{"formula": "AlGaB2P4", "sg": "P3m1", "case": "superlattice with 2/2 periodicity", "xc": "PBEsol", "density [g/cm³]": 3.208, "mean distance to the nearest neighbour [Å]": 2.077, "lattice constant a [Å]": 3.488, "lattice constant c [Å]": 23.80, "mean distance from Ga to its 4 nearest neighbours [Å]": 2.268, "mean distance from Al to its 4 nearest neighbours [Å]": 2.290}
{"formula": "TiRu2Al", "sg": "P4/mmm", "xc": "PBE", "density [g/cm³]": 8.143, "mean distance to the nearest neighbour [Å]": 2.633, "lattice constant a [Å]": 3.054, "lattice constant c [Å]": 6.054, "mean distance from Ti to its 8 nearest neighbours [Å]": 2.647}